First-principles data

ωB97X-D3(BJ) run on gaseous RuH(hfac)(CO)2⁺, doublet, cation of: dicarbonyl(hexafluoroacetylacetonato)hydridoruthenium finished: center-to-ligand Ru-H separation = 1.540 Å, center-to-ligand Ru-O separation = 1.988 Å, center-to-ligand Ru-C separation = 1.980 Å, carbon–ruthenium–carbon angle = 98 deg, C–Ru–H valence angle = 78 deg, C-Ru-O bond angle (min.) = 87 deg